Task: estimate the PBEsol on r2SCAN geometries result for one impact of a neutral 50 eV Ar atom on mixed H/F-terminated Si(111) obtained by exchanging 7.8 H per nm² for F on the fully H-capped top Si atoms (perpendicular incidence, path 1.72 Å from F lying 1.6 Å above the top and 1.72 Å from Si lying at the top itself, slab temperature 0 K) (remark: not checked against measurements; the slab is thin for this impact; one trajectory, not a mean).
Answer: irreversible energy change: relaxed slab with the Ar and all ejecta at rest, over the untouched slab and the free projectile 14.43 eV

Task: estimate the HISS result for a Ni dopant on a Ti site in rutile TiO2 (space group P4_2/mnm, No. 136) (net magnetization 1 μB (q = -1), 2 μB (q = -2)) (remark: depends on the cell's size).
Answer: mass-weighted displacement ΔQ between charge states -1 and -2 2.25 amu^½ Å and largest single-atom relaxation between charge states -1 and -2 0.16 Å

Q: What does LAK on r2SCAN geometries give for a Zn atom (bonded to 4 O; 3.88 Å from the defect) at an O vacancy (charge 0; the missing O was bonded to 4 Zn; nearest metals Zn at 1.6 Å, Zn at 1.9 Å, Zn at 1.9 Å, Zn at 3.0 Å and In at 3.6 Å) in amorphous In-Ga-Zn oxide (In:Ga:Zn = 1:1:4) (remark: such values missed their lab check; a learned potential made the glass; the sign means little, as η is near 1)?
A: The ⁶⁷Zn quadrupole coupling constant (C_Q) is 17.6 MHz.

Q: What does DFT-r2SCAN give for a Zn atom (with a share of the trapped electrons; neighbours O at 1.99, 2.02 and 2.13 Å; nearest metal Zn at 2.50 Å; 1.62 Å from the defect) at an O vacancy (charge 0; the missing O was bonded to 1 In and 2 Zn; nearest metals Zn at 1.6 Å, Zn at 1.6 Å, In at 2.1 Å, Zn at 2.8 Å and In at 3.0 Å) in non-crystalline In–Ga–Zn oxide with [In]:[Ga]:[Zn] = 1:1:2 (remark: such values missed their lab check; a learned potential made the glass)?
A: The ⁶⁷Zn quadrupole coupling constant (C_Q) is 13.9 MHz and the quadrupolar asymmetry parameter η_Q is 0.71.

Q: What does DFT-r2SCAN give for Li on C's site in 3C-SiC (space group F-43m) (charge +1, 2 unpaired electrons, Li relaxed off the site, like an interstitial beside a vacancy)?
A: The d(Li–C) for the 2 closest C neighboring Li or its starting site is 1.97 Å, the distance r(Li–C) to the 3rd nearest of the C atoms adjacent to Li or to its site before relaxation is 1.98 Å, the d(Li–Si) for the 2 closest Si neighboring Li or its starting site is 2.23 Å, the distance r(Li–Si) to the 3rd nearest of the Si atoms adjacent to Li or to its site before relaxation is 2.26 Å, the lithium–silicon separation for the 4th to 5th nearest Si atoms in the combined coordination environment of Li and its original site is 2.38 Å and the d(Li–Si) for the 6th closest Si atom among the neighbours of Li and of its initial site is 2.39 Å.

Q: What does r2SCAN-D4/SMD//B3LYP-D4 give for Si–Si bond cleavage in the silicon cluster model SiH3-SiH3 by HF2⁻ in aqueous solution (microsolvated by 4 extra waters, 1 mol/L etchant, associative route) (remark: this method missed its lab check; no saddle was found, so a constrained structure stands in for it)?
A: The Gibbs free energy ΔG at 25 °C of the second transition state, in which the Si–Si bond breaks, referenced to infinitely separated reactants is 94.1 kJ/mol.

Task: estimate the r2SCAN+rVV10 result for a C atom (bonded to 3 F and C; one of 2 alike) of intact adsorbed hexafluoroacetylacetone (enol) on pristine Cu2O (111) facet (surface concentration Γ = 0.81 nm⁻²) (remark: another termination may be more stable; the surface is metastable, as it has a lower form; includes a rearrangement of the slab; at best metastable, as a reacted form is lower).
Answer: shortest C–F bond length 1.32 Å, longest C–F bond 1.36 Å, interatomic distance between bonded C atoms 1.55 Å and height relative to the topmost heavy atom of the surface before adsorption 2.5 Å

Q: What does optB88-vdW//rev-vdW-DF2 give for NiF2* → NiF* + F* on the Ni/Si-terminated NiSi(010) surface (lattice parameters b < a < c) (remark: this method puts whole depositions too far uphill)?
A: The Δ_rE for separately adsorbed species is -1.49 eV.

Task: estimate the DD-r2SCAN result for N on O's site next to a vacancy of Sc in cubic Sc2O3 (space group Ia-3) (in its lowest form at each charge) (remark: not checked against measurements).
Answer: defect relaxation volume in charge state +1 at E_F = E_VBM 0.5 Å^3 and relaxation volume at charge +1, Fermi level at the bottom of the conduction band 1.8 Å^3

Q: What does PBEsol ΔSCF on r2SCAN+rVV10 geometries give for a C atom (in C6H16NSi; bonded to 3 H and Si; one of 2 alike) of the adsorbed product of the step O-H* + SiMe3(NEt2) → O-SiMe2(NEt2)* + CH4 on low-cristobalite SiO2 (101) facet terminated by single silanols at 4.9/nm² (surface concentration Γ = 0.61 nm⁻²) (remark: not checked against measurements; the product may have lower forms)?
A: The core-level C 1s binding-energy shift (relative to C bonded to 3 H and Si in gaseous SiMe3(NEt2)) is 0.33 eV.

Task: estimate the rev-vdW-DF2//r2SCAN+rVV10 result for the removal of one surface atom as H2O(g) on rearranged form of hydroxylated hexagonal La2O3(0001), with OH, after adsorbing 5.0 HCl per nm² (1.20 nm² cell) (remark: not checked against measurements; a rebuilt layer, which a real surface needn't reach; an upper bound).
Answer: lowest-energy removal cost among the sites examined, any ligands taken off the surface 1.69 eV

Q: What does PBEsol on HSE06 geometries give for Hf on Al's site next to a vacancy of O in theta-Al2O3 (space group C2/m) (charge 0, spin 1/2, on the Al site with 6 O at a mean 1.93 Å and the O site with 3 Al at a mean 1.79 Å, about Cs symmetry, nucleus: Al with 3 O at 1.78 to 1.83 Å, 2.86 Å from the atom with the most spin, mean of 2 alike) (remark: the isotropic part lacks core polarization)?
A: The isotropic hyperfine parameter a for ²⁷Al is 220 MHz and the ²⁷Al dipolar hyperfine coupling b (A_∥ = a_iso + 2b) is 13.9 MHz.

Task: estimate the r2SCAN+rVV10//rev-vdW-DF2 result for the reaction Ni(dmap)* + H* → Ni* + Hdmap* on Al-terminated NiAl(100) (Hdmap: 1-dimethylamino-2-propanol, dmap: 1-dimethylamino-2-propoxide) (remark: this method puts whole depositions too far uphill).
Answer: Δ_rE for separately adsorbed species 1.96 eV

Task: estimate the r2SCAN + Kubo-Greenwood on PBEsol geometries result for randomly placed F atoms on Al sites in Al (space group Fm-3m, No. 225) (defect-to-lattice-site ratio 5.8:100, frozen ions, orientationally averaged) (remark: many defects may have changed form on relaxing).
Answer: electrical resistivity in the T → 0 limit 21.3 μΩ-cm and concentration-normalised residual resistivity of the defects 3.7 μΩ cm per % of sites

Q: What does PBEsol (partly with r2SCAN force constants) + T-matrix give for a P dopant on a N site in 2H-AlN (q = +1, spin S = 1/2) (remark: not checked against measurements; the defect's scattering is probably a little low; a charged defect's resonance can depend on the cell's size; leaves out scattering by the defect's spin or reorientation; sensitive to a small gap between the defect's levels)?
A: The lowest resonance frequency of phonon scattering from scattering phase shifts, sharp and broad resonances alike is 3.6 THz.

Q: What does r2SCAN+rVV10 give for a shorted capacitor of wurtzite Zn0.67Mg0.33O (0001) between Al-ended IrAl(001) electrodes (8 cation planes thick, ordered alloy with zigzag chains of the rarer cation, CsCl-type IrAl strained to fit the film, single domain) (remark: not checked against measurements; the electrode is strained by up to 6.2%; an interface reacted; a band edge is near the Fermi level in r2SCAN+rVV10, so carriers may spill into the film)?
A: The electric field across the film thickness (negative when opposing the polarisation) is 3.7 MV/cm.

Task: estimate the rev-vdW-DF2 on r2SCAN+rVV10 geometries result for the reaction Hf-O + CH3OH → Hf-OCH3 + H-O of one molecule with one Hf-O bond in amorphous HfSiO4 (at one 2.11 Å bond picked as typical, with the attacked Hf bonded to 6 O, and the leaving O to 1 Si and 2 Hf at angles of 92° and 135° to the bond) (remark: not checked against measurements; a learned potential made the glass; the search is unsure in glasses with a metal).
Answer: reactant complex energy with respect to the isolated molecule and the empty glass 0.56 eV

Task: estimate the RPBE ΔSCF on r2SCAN+rVV10 geometries result for a surface Ir atom (bonded to 9 Ir, and to C and Co of the adsorbate; 0.1 Å above the adsorbate-free surface's top heavy atom; one of 3 alike) beside intact adsorbed dicobalt hexacarbonyl tert-butylacetylene on pristine iridium (111) substrate (surface concentration Γ = 0.63 nm⁻²) (remark: its lab check passed, but had no case like this; partly dissociated, with a bond stretched by over 18%; at best metastable, as a reacted form is lower).
Answer: Ir 4f7/2 core-level binding energy relative to E_F (calibrated against one experimental peak) 60.69 eV and XPS chemical shift of Ir 4f7/2 from the substrate component -0.12 eV

Task: estimate the DFT-r2SCAN result for Ga interstitial in a-TaC (relaxed from the largest voids, site-averaged) (remark: a learned potential made the glass).
Answer: Bader charge of Ga at rest 0.33 e, Bader volume of Ga at rest 13.7 Å^3, Ga magmom, relaxed site 0 μ_B and minimum interatomic distance to Ga at its resting site 2.10 Å

Q: What does binary-encounter-Bethe (BEB) theory on G0W0 levels//ωB97X-D3(BJ) give for gaseous IrCl(CO)2 (name: dicarbonylchloroiridium) (remark: not checked against measurements)?
A: The total electron-impact ionization cross section Q_ion(10 eV) is 0.0633 Å², the total electron-impact ionization cross section Q_ion(12 eV) is 0.716 Å², the total electron-impact ionization cross section Q_ion(15 eV) is 2.42 Å², the total electron-impact ionization cross section Q_ion(20 eV) is 5.42 Å², the total electron-impact ionization cross section Q_ion(30 eV) is 10.1 Å² and the total electron-impact ionization cross section Q_ion(50 eV) is 14.1 Å².

Task: estimate the r2SCAN on HSE06 geometries result for the vacancy-W pair (v(O)–W(Hf)) in monoclinic HfO2 (space group P2_1/c, No. 14) (-2 charge state, total spin 1, O site with 3 bonds to Hf averaging 2.08 Å, approximate point group C1) (remark: the ground state is unsure).
Answer: total spin-up minus spin-down population of the Hf atoms 0.26 electrons, total spin-up minus spin-down population of the O atoms 0.48 electrons and total spin-up minus spin-down population of the W atoms 1.26 electrons

Task: estimate the DD-RSH-CAM result for Bi on Zn's site in Zn4SeS3 (space group P-43m) (an ordered alloy).
Answer: maximum stable charge state 2 e and q_min (lowest stable charge state) -1 e

Task: estimate the r2SCAN on HSE06 geometries result for Si on B's site next to a vacancy of N in BN (space group F-43m) (charge 0, spin 1, about C3v symmetry, nucleus: B with 4 N at 1.55 to 1.58 Å, 2.65 Å from the atom with the most spin, mean of 6 alike) (remark: in a test radical the isotropic part was over 25% off the all-electron value).
Answer: isotropic ¹¹B hyperfine coupling constant 2.53 MHz and ¹¹B anisotropic hyperfine constant b (A∥ = a + 2b) 0.69 MHz

Task: estimate the r2SCAN+rVV10 result for Ge(111) bearing one H per top Ge atom, following adsorption of 6.4 H per nm² (periodic surface cell, 1.25 nm² in area) (remark: a rebuilt layer, which a real surface needn't reach).
Answer: mean net Bader charge before modification, lifted surface Ge atoms bonded to 2 added H atoms 0.31 e and mean Bader charge of lifted surface Ge bonded to 2 H from the added atoms, after modification 0.97 e

Task: estimate the DFT-r2SCAN result for an In atom (bonded to 5 O and 1 H; to 6 O without the defect; 1.93 Å from the defect) at an O vacancy holding two H (charge 0; as two H on metals; the missing O was bonded to 1 In and 2 Ga; nearest metals Ga at 1.6 Å, Ga at 2.1 Å, In at 2.4 Å, Ga at 3.2 Å and Ga at 3.6 Å) in amorphous indium gallium oxide with an atomic In:Ga ratio of 1:5 (remark: such values missed their lab check, which had only other elements; a learned potential made the glass; the sign means little, as η is near 1).
Answer: C_Q(¹¹⁵In) -204 MHz and quadrupolar asymmetry parameter η_Q 0.97

Task: estimate the optB88-vdW//rev-vdW-DF2 result for the SiI3N(C(CH3)(NCH3))(CH3) adsorbate on Co–Si-terminated CoSi2(110) (remark: the same calculation in rev-vdW-DF2 missed its lab check; a lower, chelated state may have been missed; some starts fell apart, so it may be short-lived).
Answer: E_ads (negative if bound) -1.11 eV and ΔE_f (references: CH4(g), NH3(g), SiH4(g), HI(g), H2(g)) 0.59 eV

Task: estimate the ωB97X-D3(BJ) result for gaseous IrCp(CO)(thf)⁺ (doublet, cation of: carbonyl(cyclopentadienyl)(tetrahydrofuran)iridium).
Answer: ZPVE 5.833 eV

Task: estimate the r2SCAN+rVV10 result for the band of the N-H stretch of NH bonded to two Mo and N (one mode per cell) at the reacting site after the step N2H4 → NHNH2* + H* (N2H4 dissociates at a bond to H) on Mo(110) covered by half a monolayer of O in 3-fold hollow sites with (2×1) periodicity (computational cell 1.1 nm² in area) (remark: such values missed their lab check in r2SCAN+rVV10; the product may have lower forms).
Answer: harmonic wavenumber 3384 1/cm, anharmonic frequency (Morse estimate) 3211 1/cm and harmonic frequency with H replaced by D 2476 1/cm

Q: What does LAK on r2SCAN geometries give for a Zn atom (bonded to 4 O; 3.69 Å from the defect) at interstitial H (charge +1; as a hydroxyl; nearest metals Zn at 2.4 Å, Zn at 2.4 Å, Zn at 2.6 Å, In at 2.6 Å and In at 2.9 Å) in amorphous indium zinc oxide with an atomic In:Zn ratio of 1:3 (remark: such values missed their lab check; a learned potential made the glass)?
A: The ⁶⁷Zn quadrupole coupling constant (C_Q) is 18.4 MHz.

Q: What does optB88-vdW//rev-vdW-DF2 give for the step TaI* → Ta* + I* on the Al-terminated Al3Ta(110) surface with an Al precoverage of 17.2 nm⁻² (slab area 1.4 × 10⁻¹⁴ cm² per cell) (remark: the same calculation in rev-vdW-DF2 missed its lab check on clean surfaces' barriers; the barrier may be far too high, as the path may not begin at the reactant's lowest pose; the surface itself rearranges; only an estimate, as no saddle converged; the top lies below the separated reactants or products)?
A: The transition-state energy relative to that on the clean surface, both referenced to the gas phase is -0.39 eV.

Q: What does HSE06 on r2SCAN geometries give for a Ga atom (bonded to 5 O at 1.86 to 2.08 Å) (the higher in coupling of 2 such) in amorphous indium gallium oxide with an atomic In:Ga ratio of 1:1 (quenched sample no. 6, free of defects) (remark: such values missed their lab check; a learned potential made the glass)?
A: The ⁷¹Ga C_Q is 25.2 MHz.

Q: What does r2SCAN ΔSCF on r2SCAN+rVV10 geometries give for an F atom (in CF; bonded to C) of reacted CF2 (split into CHFO (with OH from the slab, with no bond to the surface) and F (on Mg)) on hydroxylated MgO(111) substrate with 13.1 × 10¹⁴ bridging OH groups/cm² (surface concentration Γ = 1.09 nm⁻²) (remark: its lab check passed, but had no case like this; other products may be lower; less sure, as electrons probably drifted into a level that the hole pulls down)?
A: The F 1s BE (vs. E_vac of the adsorbate-free surface, one-point calibration to experiment) is 690.98 eV.